Simulation summary

Formula  Case  Theory  Remark  Segregation energy relative to an interstitial site in bulk IrAl (negative = favourable) [eV]
interstitial F at the coincidence interface of IrAl(110) with O-terminated α-quartz SiO2(0001)  most stable interstitial site, one solute atom per 1.27 nm², matched at 10:6 surface cells, rotated by 0°, SiO2 strained by 1.4% and -0.6%  r2SCAN  not checked against measurements; an idealized interface, with no sites tried inside the SiO2; the partner has distorted; the host has moments that may be an artifact  -5.69